With r²SCAN ΔSCF on r²SCAN+rVV10 geometries, we obtain for a B atom (in B2H5; bonded to 3 H and B, and to N of the surface; B-B 1.85 Å, B-surface N 1.54 Å) of reacted B2H6 (split into B2H5 (on N and Si) and H (on Si)) on bare β-Si$_3$N$_4$ (0001) surface (adsorption density 0.67 nm⁻²) (remark: not checked against measurements; the surface is metastable, as it has a lower form; other products may be lower) a ΔBE(B 1s) vs. B bonded to 4 H and B in B$_2$H$_6$(g) of -0.20 eV, a B 1s chemical shift in the initial-state approximation, referenced to boron bonded to 4 H and one B in the free B$_2$H$_6$ molecule of 1.90 eV and a final-state contribution to the B 1s core-level shift relative to B bonded to 4 H and B in gas-phase B$_2$H$_6$ of -2.10 eV.
Calculations on an isolated Ag atom adsorbed on the basal plane of single-layer 1T-HfSe$_2$ with HSE06+D3(BJ)//r²SCAN+rVV10 (remark: the same calculation in r2SCAN+rVV10 missed its lab check on metal adatoms; the program warned about an electronic state; may depend on the cell and k-mesh) yield an adatom adsorption energy E$_{ads}$ (gas-phase atom as zero, negative if bound) of -1.493 eV.
Calculations on a perovskite CaTiO$_3$ supercell of 8 formula units with 1 Ti replaced by Mg and another 1 by W (lowest-energy configuration found, zero stress, space group P1, pseudocubic axes with a ≤ b ≤ c) with r²SCAN+rVV10 (remark: not checked against measurements; the cell is polar, so this may be a frozen ferroelectric's response; includes local shifts around the defects) yield an ionic contribution to the polarization based on formal charges of 4.3 μC cm⁻².
Calculations on the gas-phase abstraction Rh(acac)3 + CH3 → Rh(CH3C(O)CHC(CH2)O)(acac)2 + CH4 (acac: acetylacetonate) with ωB97X-D3(BJ) yield a molar activation entropy from infinitely separated reactants along the doublet reaction path at 1 bar and 298 K of -134.3 J/(mol K) and a zero-point vibrational energy contribution to the enthalpy of activation from separated reactants along the doublet path of -1.7 kJ mol⁻¹.